Calculated properties

When a polar o-phase (Pca21) Hf₀.₅Zr₀.₅O₂ (110) film with 8 layers of metal ions and vacuum on both sides (polar axis c, Hf and Zr in alternate planes, with 1 × (3 O replaced by 2 N) on each face per 37 Å² cell) is calculated with r2SCAN+rVV10 (remark: not checked against measurements), the cation interlayer relaxation Δd_1,2 vs. bulk (counted from the higher-E_vac surface) is -14.8 %, the cation interlayer relaxation Δd_2,3 vs. bulk (counted from the higher-E_vac surface) is 2.3 %, the cation interlayer relaxation Δd_3,4 vs. bulk (counted from the higher-E_vac surface) is 1.3 %, the cation interlayer relaxation Δd_4,5 vs. bulk (counted from the higher-E_vac surface) is -0.7 %, the cation interlayer relaxation Δd_5,6 vs. bulk (counted from the higher-E_vac surface) is 3.0 % and the cation interlayer relaxation Δd_6,7 vs. bulk (counted from the higher-E_vac surface) is -1.3 %.

When an unsupported (001) nanosheet comprising 2 cationic layers of t-ZrO₂ (P42/nmc) (indexed on a 3.6 × 3.6 × 5.2 Å cell, with 2 H2O taken up on each face per 26 Å² cell) is calculated with r2SCAN+rVV10 (remark: not checked against measurements; the film left that phase as it relaxed, and what it became depends on the search), the deviation of the cation interplanar spacing d_1,2 from its bulk value (planes indexed from the surface, averaged over the two film surfaces) is -2.1 %.